Calculated properties

detailed balance with unit sticking on r2SCAN+rVV10//rev-vdW-DF2 gives CH3C(CH2)NH2 on Rh(111) (remark: the same calculation in rev-vdW-DF2 missed its lab check on binding energies; the slab's lower magnetic state isn't used) a desorption rate constant at 200 °C, log10(k/s⁻¹) of -4.5, a desorption rate constant at 300 °C, log10(k/s⁻¹) of -0.5 and a desorption rate constant at 400 °C, log10(k/s⁻¹) of 2.2.
detailed balance with unit sticking on optB88-vdW//rev-vdW-DF2 gives C2H6(ads) on Si-terminated MoSi2(112), tetragonal phase (remark: the same calculation in rev-vdW-DF2 missed its lab check on binding energies) a desorption rate constant at 200 °C, log10(k/s⁻¹) of 11.2, a desorption rate constant at 300 °C, log10(k/s⁻¹) of 11.6 and a desorption rate constant at 400 °C, log10(k/s⁻¹) of 11.8.
detailed balance with unit sticking on optB88-vdW//rev-vdW-DF2 gives CH3I on Si/Ti-terminated Ti5Si3(0001) (remark: the same calculation in rev-vdW-DF2 missed its lab check on binding energies; the program warned about an electronic state; some starts fell apart, so it may be short-lived) a desorption rate constant at 200 °C, log10(k/s⁻¹) of 2.4, a desorption rate constant at 300 °C, log10(k/s⁻¹) of 4.5 and a desorption rate constant at 400 °C, log10(k/s⁻¹) of 6.0.
detailed balance with unit sticking on RPBE//rev-vdW-DF2 predicts that Si2H6 adsorbate on Mo3Si(110), Si-terminated (remark: the same calculation in rev-vdW-DF2 missed its lab check on binding energies; an adsorbate has partly split) has a desorption rate constant at 200 °C, log10(k/s⁻¹) of 9.5, a desorption rate constant at 300 °C, log10(k/s⁻¹) of 10.9 and a desorption rate constant at 400 °C, log10(k/s⁻¹) of 11.9.
detailed balance with unit sticking on RPBE//rev-vdW-DF2 predicts that Al(CH3)Br2 on Al/Sc-terminated Al3Sc(111) (remark: the same calculation in rev-vdW-DF2 missed its lab check on binding energies; some starts fell apart, so it may be short-lived) has a desorption rate constant at 200 °C, log10(k/s⁻¹) of 7.6, a desorption rate constant at 300 °C, log10(k/s⁻¹) of 9.2 and a desorption rate constant at 400 °C, log10(k/s⁻¹) of 10.3.
detailed balance with unit sticking on r2SCAN+rVV10//rev-vdW-DF2 predicts that AlH2F on Al/Co-terminated CoAl(110) (remark: the same calculation in rev-vdW-DF2 missed its lab check on binding energies; the slab's lower magnetic state isn't used) has a desorption rate constant at 200 °C, log10(k/s⁻¹) of -26.0, a desorption rate constant at 300 °C, log10(k/s⁻¹) of -18.7 and a desorption rate constant at 400 °C, log10(k/s⁻¹) of -13.6.
detailed balance with unit sticking on rev-vdW-DF2 predicts that SiO adsorbed on Al-terminated Al3Ta(110) (remark: this method missed its lab check on binding energies) has a desorption rate constant at 200 °C, log10(k/s⁻¹) of -6.4, a desorption rate constant at 300 °C, log10(k/s⁻¹) of -2.4 and a desorption rate constant at 400 °C, log10(k/s⁻¹) of 0.3.
detailed balance with unit sticking on RPBE//rev-vdW-DF2 gives Cl adatom on Al/Rh-terminated RhAl(110) (remark: the same calculation in rev-vdW-DF2 missed its lab check on binding energies) a desorption rate constant at 200 °C, log10(k/s⁻¹) of -17.3, a desorption rate constant at 300 °C, log10(k/s⁻¹) of -11.8 and a desorption rate constant at 400 °C, log10(k/s⁻¹) of -8.0.
detailed balance with unit sticking on optB88-vdW//rev-vdW-DF2 gives NO adsorbate on Mo5Si3(110), Si-terminated (remark: the same calculation in rev-vdW-DF2 missed its lab check on binding energies) a desorption rate constant at 200 °C, log10(k/s⁻¹) of -12.3, a desorption rate constant at 300 °C, log10(k/s⁻¹) of -7.2 and a desorption rate constant at 400 °C, log10(k/s⁻¹) of -3.6.
detailed balance with unit sticking on optB88-vdW//rev-vdW-DF2 predicts that MoO2(acac)2 adsorbed on Mo(111) (acac: acetylacetonate) (remark: the same calculation in rev-vdW-DF2 missed its lab check on binding energies; some starts fell apart, so it may be short-lived) has a desorption rate constant at 200 °C, log10(k/s⁻¹) of -50.6, a desorption rate constant at 300 °C, log10(k/s⁻¹) of -37.8 and a desorption rate constant at 400 °C, log10(k/s⁻¹) of -28.9.
detailed balance with unit sticking on optB88-vdW//rev-vdW-DF2 gives SiCl2I2 adsorbed on Ru/Si-terminated CsCl-type RuSi(110) (remark: the same calculation in rev-vdW-DF2 missed its lab check on binding energies; some starts fell apart, so it may be short-lived) a desorption rate constant at 200 °C, log10(k/s⁻¹) of 6.3, a desorption rate constant at 300 °C, log10(k/s⁻¹) of 8.1 and a desorption rate constant at 400 °C, log10(k/s⁻¹) of 9.3.
detailed balance with unit sticking on r2SCAN+rVV10//rev-vdW-DF2 predicts that Al(CH3CH(CH2)CH3)2(iPr-amd) adsorbed on Al-terminated θ-CuAl2(001) (iPr-amd: N,N'-diisopropylacetamidinate) (remark: the same calculation in rev-vdW-DF2 missed its lab check on binding energies) has a desorption rate constant at 200 °C, log10(k/s⁻¹) of 7.8, a desorption rate constant at 300 °C, log10(k/s⁻¹) of 9.7 and a desorption rate constant at 400 °C, log10(k/s⁻¹) of 11.0.
detailed balance with unit sticking on RPBE//rev-vdW-DF2 predicts that CH3NCH2 adsorbate on TaSi2(10-12), Si-terminated (remark: the same calculation in rev-vdW-DF2 missed its lab check on binding energies) has a desorption rate constant at 200 °C, log10(k/s⁻¹) of 9.1, a desorption rate constant at 300 °C, log10(k/s⁻¹) of 10.7 and a desorption rate constant at 400 °C, log10(k/s⁻¹) of 11.8.
detailed balance with unit sticking on optB88-vdW//rev-vdW-DF2 gives adsorbed Al(iPr-MeAMD)(CH3)2 on NiAl(110) with both Al and Ni in the top layer (iPr-amd: N,N'-diisopropylacetamidinate) (remark: the same calculation in rev-vdW-DF2 missed its lab check on binding energies) a desorption rate constant at 200 °C, log10(k/s⁻¹) of 8.0, a desorption rate constant at 300 °C, log10(k/s⁻¹) of 9.8 and a desorption rate constant at 400 °C, log10(k/s⁻¹) of 11.0.
detailed balance with unit sticking on optB88-vdW//rev-vdW-DF2 gives BH2F on Ru(0001) (remark: the same calculation in rev-vdW-DF2 missed its lab check on binding energies; a bond is so stretched that an adsorbate may be little more than its pieces) a desorption rate constant at 200 °C, log10(k/s⁻¹) of -5.5, a desorption rate constant at 300 °C, log10(k/s⁻¹) of -1.8 and a desorption rate constant at 400 °C, log10(k/s⁻¹) of 0.8.
detailed balance with unit sticking on optB88-vdW//rev-vdW-DF2 gives CH3CH(CH3)NCH2* on NiSi(010) (Ni/Si termination, cell with b < a < c) (remark: the same calculation in rev-vdW-DF2 missed its lab check on binding energies) a desorption rate constant at 200 °C, log10(k/s⁻¹) of -7.8, a desorption rate constant at 300 °C, log10(k/s⁻¹) of -3.3 and a desorption rate constant at 400 °C, log10(k/s⁻¹) of -0.2.